Crystal  Space group  System  Functional  Remark  Result
Ga6AlN3As4  Imm2  -  PBEsol  -  ΔEf -0.19 eV atom⁻¹
Ti2ZrSe6  No. 12  biaxially strained by +1% in the (001) plane  r²SCAN+D3(BJ)  -  length of lattice vector a 16.39 Å; unit cell dimension b 3.667 Å; lattice constant c 7.498 Å; crystal density 5.080 g cm⁻³; mean NN distance 2.566 Å; minimum first-shell distance around Se 2.528 Å
Sn9Si2C  No. 156  -2.4% strain applied along the [1-100] axis  HSE06  -  calculated E_gap 0.00 eV
NaGeBiTe3  P3m1  -1% uniaxial strain along [0001]  HSE06  -  volume per atom 30.7 Å^3/atom
NbAlSr2O6  No. 123  P4/mmm configuration, 33% heteroatomic pairs  r²SCAN  -  energy per atom referenced to the Fm-3m atomic arrangement 61.48 meV atom⁻¹
HfGe2  P6/mmm  -  HSE06  doubtful: it includes the strain energy of another functional's geometry  total energy with respect to the Cmcm structure 612.4 meV atom⁻¹
Pt4W  No. 87  -  SevenNet-l3i5 (machine-learned potential)  -  incompressibility 287 GPa
Ni2Co3Ru3  No. 71  -  PBEsol  -  lowest ω_opt(Γ) (< 0 if imaginary) 147.5 1/cm